Computed values

We ran rev-vdW-DF2//r²SCAN+rVV10 on the etch step (*Si)SnF3 + HF(g) → *SiH + SnF4(g) (HF breaking the last Sn-Si back bond; once the site has reacted with 2 F2; Sn in place of the reacting Si atom) on F-terminated Si(100)-(2×1) (one F per dimer atom) (1.18 nm² cell) (remark: not checked against measurements) and found that its reactant adsorption energy (negative if bound) is -0.37 eV.
We ran r²SCAN+rVV10 on the reaction O-TaCl4* + SiH4 → O-TaHCl3* + SiH3Cl (ligand swap with a co-reactant; following O-H* + TaCl5 → O-TaCl4* + HCl; the grafted Ta is bonded to one O and one OH of the surface) on α-cristobalite SiO2(101) with 4.9 single silanols per nm² (1.63 nm² cell) (remark: not checked against measurements) and found that its adsorption energy before reaction (negative if bound) is -0.27 eV, its reaction energy ΔE, separated reactants → separated products is 0.65 eV, its E_rxn at the most stable site found (separated products vs. separated reactants) is 0.50 eV, its product-complex energy relative to the separated reactants (products adsorbed, not yet desorbed) is 0.29 eV and its energy needed to release the adsorbed product into the gas phase is 0.36 eV.